At the DFT-HSE06 level, interstitial W in ZnTe in F-43m shows a nearest-neighbor W-Zn distance (charge state +3) of 2.86 Å, a nearest-neighbor W-Zn distance (charge state +2) of 2.69 Å, a nearest-neighbor W-Zn distance (charge state +1) of 2.66 Å, a nearest-neighbor W-Zn distance (charge state 0) of 2.67 Å and a nearest-neighbor W-Zn distance (charge state -2) of 2.53 Å.